{"compound": "a-In2O3", "system": "O atom (bonded to 3 In; 3.09 Å from the defect) at an O vacancy (charge 0; the missing O was bonded to 4 In; nearest metals In at 2.0 Å, In at 2.2 Å, In at 2.5 Å, In at 2.5 Å and In at 3.4 Å)", "method": "r²SCAN", "remark": "such values missed their lab check; a learned potential made the glass; it may ionize in a larger cell", "quadrupole coupling C_Q of ¹⁷O [MHz]": 5.58, "field-gradient asymmetry η": 0.48}
{"compound": "amorphous In-Ga-Zn oxide (In:Ga:Zn = 1:2:1)", "system": "O atom (bonded to 2 In and 1 Ga; 3.01 Å from the defect) at an O vacancy holding one H (charge +1; as H on metal; the missing O was bonded to 2 In and 1 Ga; nearest metals Ga at 1.9 Å, In at 2.3 Å, In at 2.3 Å, Zn at 3.0 Å and In at 3.7 Å)", "method": "r²SCAN", "remark": "such values missed their lab check; a learned potential made the glass", "quadrupole coupling C_Q of ¹⁷O [MHz]": 6.43, "field-gradient asymmetry η": 0.37}
{"compound": "a-In-Ga-O (cation ratio In:Ga = 1:2)", "system": "O atom (bonded to 1 In and 2 Ga; 2.09 Å from the defect) at an O vacancy holding two H (charge +2; as one H on metal and a hydroxyl; the missing O was bonded to 2 In and 1 Ga; nearest metals Ga at 1.9 Å, In at 2.7 Å, Ga at 3.0 Å, Ga at 3.2 Å and In at 3.4 Å)", "method": "r²SCAN", "remark": "such values missed their lab check; a learned potential made the glass", "quadrupole coupling C_Q of ¹⁷O [MHz]": 5.27, "field-gradient asymmetry η": 0.20}
{"compound": "amorphous InGaZnO_x (In/Ga/Zn molar ratio 4/1/1)", "system": "O atom (bonded to 2 In, 1 Ga and 1 Zn; 2.83 Å from the defect) at an O vacancy holding one H (charge +1; as H on metal; the missing O was bonded to 3 In; nearest metals In at 2.1 Å, In at 2.2 Å, In at 2.9 Å, In at 3.7 Å and In at 3.7 Å)", "method": "r²SCAN", "remark": "such values missed their lab check; a learned potential made the glass", "quadrupole coupling C_Q of ¹⁷O [MHz]": 2.69, "field-gradient asymmetry η": 0.48}
{"compound": "amorphous In-Zn oxide (In:Zn = 1:2)", "system": "O atom (bonded to 1 In and 3 Zn; 2.50 Å from the defect) at interstitial H (charge -1; as a hydroxyl; nearest metals Zn at 2.5 Å, In at 2.8 Å, Zn at 2.9 Å, Zn at 3.1 Å and In at 3.1 Å)", "method": "r²SCAN", "remark": "such values missed their lab check; a learned potential made the glass; it may ionize in a larger cell; metals trap two of the electrons, and in HSE06 such forms are almost never as stable as charge +1", "quadrupole coupling C_Q of ¹⁷O [MHz]": 4.58, "field-gradient asymmetry η": 0.40}
{"compound": "amorphous In-Ga-Zn oxide (In:Ga:Zn = 2:1:2)", "system": "O atom (bonded to 1 In, 1 Ga and 1 Zn; 2.61 Å from the defect) at interstitial H (charge -1; as H on metal; nearest metals In at 1.8 Å, Zn at 1.9 Å, Ga at 2.7 Å, Zn at 2.8 Å and In at 3.6 Å)", "method": "HSE06 on r²SCAN geometries", "remark": "such values missed their lab check; a learned potential made the glass; usually not the lowest form at this charge; includes a lasting rearrangement of the glass", "quadrupole coupling C_Q of ¹⁷O [MHz]": 6.28}
{"compound": "amorphous In-Ga oxide (In:Ga = 2:1)", "system": "O atom (bonded to 1 In and 2 Ga; 2.82 Å from the defect) at an O vacancy holding one H (charge +1; as H on metal; the missing O was bonded to 2 In and 1 Ga; nearest metals Ga at 1.9 Å, In at 2.3 Å, In at 2.6 Å, In at 3.2 Å and In at 3.4 Å)", "method": "LAK on r²SCAN geometries", "remark": "such values missed their lab check; a learned potential made the glass", "quadrupole coupling C_Q of ¹⁷O [MHz]": 4.19}
{"compound": "amorphous InGaZnO_x (In/Ga/Zn molar ratio 2/1/1)", "system": "O atom (bonded to 4 In; 2.50 Å from the defect) at an O vacancy with one H 2.6 Å away (charge -1; as H on metal; the missing O was bonded to 3 In; the metals nearest to the vacant site are In at 1.7 Å, In at 1.8 Å, In at 2.3 Å, In at 3.1 Å and Ga at 3.4 Å)", "method": "HSE06 on r²SCAN geometries", "remark": "such values missed their lab check; a learned potential made the glass; it may ionize in a larger cell; metals trap two of the electrons, and in HSE06 such forms are almost never as stable as charge +1", "quadrupole coupling C_Q of ¹⁷O [MHz]": 3.20}
{"compound": "amorphous InGaZnO_x (In/Ga/Zn molar ratio 3/2/1)", "system": "O atom (bonded to 2 In and 1 Zn; to 2 In and 2 Zn without the defect; 2.70 Å from the defect) at an O vacancy (charge 0; the missing O was bonded to 1 In, 1 Ga and 2 Zn; nearest metals Ga at 1.7 Å, Zn at 2.0 Å, In at 2.4 Å, Zn at 2.5 Å and Ga at 3.2 Å)", "method": "HSE06 on r²SCAN geometries", "remark": "such values missed their lab check; a learned potential made the glass", "quadrupole coupling C_Q of ¹⁷O [MHz]": 5.36}
{"compound": "amorphous Ga-Zn oxide (Ga:Zn = 1:2)", "system": "O atom (bonded to 1 Ga and 3 Zn; 3.94 Å from the defect) at an O vacancy holding one H (charge +1; as H on metal; the missing O was bonded to 1 Ga and 3 Zn; nearest metals Ga at 1.8 Å, Zn at 2.3 Å, Zn at 2.4 Å, Zn at 2.5 Å and Zn at 3.6 Å)", "method": "HSE06 on r²SCAN geometries", "remark": "such values missed their lab check; a learned potential made the glass", "quadrupole coupling C_Q of ¹⁷O [MHz]": -2.77}
{"compound": "amorphous InGaZnO_x (In/Ga/Zn molar ratio 2/3/1)", "system": "O atom (bonded to 2 In and 1 Ga at 1.83 to 2.33 Å), pristine, quenched model 4", "method": "r²SCAN with semicore states", "remark": "such values missed their lab check; a learned potential made the glass", "quadrupole coupling C_Q of ¹⁷O [MHz]": 4.46}
{"compound": "a-In-Zn-O (cation ratio In:Zn = 2:1)", "system": "O atom (bonded to 2 In and 2 Zn at 1.89 to 2.18 Å), pristine, quenched model 5", "method": "LAK on r²SCAN geometries", "remark": "such values missed their lab check; a learned potential made the glass; the sign means little, as η is near 1", "quadrupole coupling C_Q of ¹⁷O [MHz]": 1.79}
{"compound": "amorphous In-Zn oxide (In:Zn = 5:1)", "system": "O atom (bonded to 4 In; 3.55 Å from the defect) at an O vacancy (charge +2; the missing O was bonded to 3 In and 1 Zn; nearest metals In at 2.2 Å, In at 2.3 Å, Zn at 2.7 Å, In at 2.7 Å and In at 3.4 Å)", "method": "r²SCAN", "remark": "such values missed their lab check; a learned potential made the glass; the sign means little, as η is near 1", "quadrupole coupling C_Q of ¹⁷O [MHz]": 0.80, "field-gradient asymmetry η": 0.97}
{"compound": "a-In-Zn-O (cation ratio In:Zn = 1:5)", "system": "O atom (bonded to 4 Zn; 3.85 Å from the defect) at interstitial H (charge -1; as a hydroxyl; nearest metals Zn at 2.3 Å, Zn at 2.5 Å, Zn at 2.5 Å, Zn at 2.5 Å and In at 2.8 Å)", "method": "HSE06 on r²SCAN geometries", "remark": "such values missed their lab check; a learned potential made the glass; it may ionize in a larger cell; metals trap two of the electrons, and in HSE06 such forms are almost never as stable as charge +1; includes a lasting rearrangement of the glass", "quadrupole coupling C_Q of ¹⁷O [MHz]": -2.99}
{"compound": "amorphous InGaZnO_x (In/Ga/Zn molar ratio 1/3/6)", "system": "O atom (bonded to 1 In, 1 Ga and 2 Zn; 3.52 Å from the defect) (the lower in coupling of 2 such) at interstitial H (charge +1; as a hydroxyl; nearest metals Ga at 2.4 Å, Ga at 2.5 Å, Zn at 2.8 Å, In at 3.4 Å and Zn at 3.5 Å)", "method": "HSE06 on r²SCAN geometries", "remark": "such values missed their lab check; a learned potential made the glass", "quadrupole coupling C_Q of ¹⁷O [MHz]": -4.44}
{"compound": "a-Ga-Zn-O (cation ratio Ga:Zn = 1:5)", "system": "O atom (bonded to 4 Zn; 3.35 Å from the defect) at an O vacancy (charge +2; the missing O was bonded to 1 Ga and 2 Zn; nearest metals Ga at 1.8 Å, Zn at 2.1 Å, Zn at 2.5 Å, Zn at 3.2 Å and Zn at 3.6 Å)", "method": "r²SCAN", "remark": "such values missed their lab check; a learned potential made the glass", "quadrupole coupling C_Q of ¹⁷O [MHz]": 2.49, "field-gradient asymmetry η": 0.89}